DFT results

We ran transition-state theory on optB88-vdW//r2SCAN+rVV10 on the reaction O-H* + Hf(MeCp)2Me(OMe) → O-Hf(MeCp)2Me* + MeOH (Hf(MeCp)2Me(OMe) = methoxo(methyl)bis(methylcyclopentadienyl)hafnium) at a full inhibitor layer of bis(dimethylamino)dimethylsilane (bound by SiMe2(NMe2)2 + H* → SiC4H12N* + C2H7N; 2.1 per nm²) on OH-terminated amorphous SiO2 (4.1 OH nm⁻²) (1.45 nm² supercell, gas pressure 10 Pa) (remark: not checked against measurements; one patch of a glass that a learned potential made; the slab has a lower form; with estimated vibrations) and found that its log10(k/s⁻¹) from the adsorbed state at 250 °C is -6.6.
We ran HSE06 on r2SCAN geometries on an In atom (bonded to 5 O at 2.01 to 2.42 Å) in amorphous InGaZnO4 of low density (4.75 g/cm³) (defect-free, quenched sample 5) (remark: such values missed their lab check, which had only other elements; a learned potential made the glass) and found that its ¹¹⁵In C_Q is 302 MHz.
When an F atom (bonded to Si of the surface; F-surface Si 1.64 Å) of reacted F2 (split into 2 × F (on Si)) on Si(100)-(2×1), with one Cl on each dimer atom (coverage 0.85 per nm²) is calculated with r2SCAN ΔSCF on r2SCAN+rVV10 geometries (remark: other products may be lower), the F 1s binding energy (referenced to the vacuum level of the adsorbate-free surface, calibrated to one measured line) is 691.81 eV.
When the reaction HfCl4 → HfCl3* + Cl* at a full inhibitor layer of bis(dimethylamino)dimethylsilane (bound by SiMe2(NMe2)2 + H* → SiC4H12N* + C2H7N; 1.7 per nm²) on OH-terminated amorphous HfO2 (6.7 OH nm⁻²) (1.19 nm² supercell, gas pressure 10 Pa) is calculated with transition-state theory on optB88-vdW//r2SCAN+rVV10 (remark: not checked against measurements; includes a rearrangement of the surface; one patch of a glass that a learned potential made; with estimated vibrations), the log10(k/s⁻¹) from the adsorbed state at 250 °C is 1.2.